{"compound": "Ga8Sb3As5", "space_group": "I-4m2", "method": "r2SCAN meta-GGA", "theoretical density [g/cc]": 5.391, "average nearest-neighbor distance [Å]": 2.503, "a-axis lattice constant [Å]": 8.266, "c [Å]": 11.70, "mean As–neighbor distance (4 nearest neighbors) [Å]": 2.492, "mean Sb–neighbor distance (4 nearest neighbors) [Å]": 2.601}
{"compound": "LaAlGe", "space_group": "P6/mmm", "method": "r2SCAN meta-GGA", "theoretical density [g/cc]": 5.366, "average nearest-neighbor distance [Å]": 2.805, "a-axis lattice constant [Å]": 4.423, "c [Å]": 8.713, "mean distance between the aluminum site and the 3 closest atoms [Å]": 2.554}
{"compound": "monoclinic Rb2CP2", "space_group": "C2/m, No. 12", "method": "r2SCAN meta-GGA", "theoretical density [g/cc]": 2.470, "average nearest-neighbor distance [Å]": 2.251, "a-axis lattice constant [Å]": 7.132, "unit-cell edge length b [Å]": 7.016, "c [Å]": 6.882, "lattice angle β of the conventional cell [°]": 107.0}
{"compound": "CaAl2Te4", "space_group": "Cccm", "method": "r2SCAN meta-GGA", "theoretical density [g/cc]": 4.451, "average nearest-neighbor distance [Å]": 2.738, "a-axis lattice constant [Å]": 6.756, "unit-cell edge length b [Å]": 11.55, "c [Å]": 11.55, "mean distance between the aluminum site and the 4 closest atoms [Å]": 2.635}
{"compound": "tetragonal Nd3LaBa4N4", "space_group": "I4mm, No. 107", "method": "GGA-PBEsol", "theoretical density [g/cc]": 5.702, "average nearest-neighbor distance [Å]": 2.784, "a-axis lattice constant [Å]": 6.244, "c [Å]": 17.58, "mean La–neighbor distance (4 nearest neighbors) [Å]": 2.425, "mean Nd–neighbor distance (4 nearest neighbors) [Å]": 2.341}
{"compound": "tetragonal P2O2Se", "space_group": "I4/mmm, No. 139", "method": "r2SCAN meta-GGA", "theoretical density [g/cc]": 4.537, "average nearest-neighbor distance [Å]": 2.195, "a-axis lattice constant [Å]": 3.435, "c [Å]": 10.72, "mean distance between the phosphorus site and the 4 closest atoms [Å]": 2.012}
{"compound": "CuInBi", "space_group": "P63mc", "method": "r2SCAN meta-GGA", "theoretical density [g/cc]": 8.986, "average nearest-neighbor distance [Å]": 2.748, "a-axis lattice constant [Å]": 4.429, "c [Å]": 8.429, "mean distance between the copper site and the 7 closest atoms [Å]": 2.801}
{"compound": "TaSi2C3", "space_group": "Imm2", "method": "r2SCAN meta-GGA", "theoretical density [g/cc]": 6.557, "average nearest-neighbor distance [Å]": 1.927, "a-axis lattice constant [Å]": 3.145, "unit-cell edge length b [Å]": 9.705, "c [Å]": 4.532, "mean distance between the tantalum site and the 4 closest atoms [Å]": 2.103}
{"compound": "Co2Pt8ZnCd", "space_group": "I4/mmm", "method": "r2SCAN meta-GGA", "theoretical density [g/cc]": 17.45, "average nearest-neighbor distance [Å]": 2.695, "a-axis lattice constant [Å]": 3.909, "c [Å]": 23.13, "mean Zn–neighbor distance (12 nearest neighbors) [Å]": 2.771, "mean Cd–neighbor distance (12 nearest neighbors) [Å]": 2.771}
{"compound": "RhAg2Zn4", "space_group": "I4/mmm", "method": "r2SCAN meta-GGA", "theoretical density [g/cc]": 8.611, "average nearest-neighbor distance [Å]": 2.672, "a-axis lattice constant [Å]": 5.558, "c [Å]": 7.243, "mean distance between the silver site and the 12 closest atoms [Å]": 2.848}
{"compound": "rhombohedral Al2Ga2In3P7", "space_group": "R3m, No. 160", "method": "r2SCAN meta-GGA", "theoretical density [g/cc]": 3.958, "average nearest-neighbor distance [Å]": 2.401, "a-axis lattice constant [Å]": 3.995, "c [Å]": 68.73, "mean distance between the phosphorus site and the 4 closest atoms [Å]": 2.451}
{"compound": "tetragonal Cu2LaBaGe2", "space_group": "P4mm, No. 99", "method": "r2SCAN meta-GGA", "theoretical density [g/cc]": 6.416, "average nearest-neighbor distance [Å]": 2.745, "a-axis lattice constant [Å]": 4.398, "c [Å]": 7.341, "mean distance between the copper site and the 4 closest atoms [Å]": 2.561}